Q: What does r2SCAN meta-GGA give for CoTi$_3$Zr$_3$Se$_2$ (space group P-62m, hexagonal)?
A: The theoretical band gap E$_g$ is 0.0 eV.